intermetallic Ru4CuAl5, (110) film, about 9 Å thick ({310} on the underlying cubic axes), with Ir for the outermost Ru | DFT (r2SCAN) | density of states within about 0.2 eV of the Fermi level: 0.490 states/eV per atom
RuPtZnAl [F-43m], (110) surface, 8.5 Å film | rev-vdW-DF2 (remark: doubtful) | density of states within about 0.2 eV of the Fermi level: 0.657 states/eV per atom
chromium nitride (Cr3N2), (0001) film, about 7 Å thick, with O for the outermost N | BLYP | density of states within about 0.2 eV of the Fermi level: 1.042 states/eV per atom
iron germanide (Fe4Ge), (110) film, about 9 Å thick, with Co for the outermost Fe | DFT (PBEsol) | density of states within about 0.2 eV of the Fermi level: 0.960 states/eV per atom | spin polarisation near the Fermi level: -37.22 % | largest spin moment on one atom: 2.552 μB
PtPd2Cu [Cmcm] | vdW-DF2 | density of states within about 0.2 eV of the Fermi level: 1.490 states/eV per atom
SrCa2Zn3 [P4/mmm] | optB88-vdW | density of states within about 0.2 eV of the Fermi level: 0.723 states/eV per atom
yttrium copper telluride (Y2CuTe), (010) film, about 11 Å thick (on the ordered crystal's own axes) | hybrid DFT (HSE06) | density of states within about 0.2 eV of the Fermi level: 0.471 states/eV per atom
intermetallic Ni2MnGa [I4/mmm], (100) slab, 7.5 Å film | WC | density of states within about 0.2 eV of the Fermi level: 0.710 states/eV per atom | spin polarisation near the Fermi level: -12.65 % | largest spin moment on one atom: 4.112 μB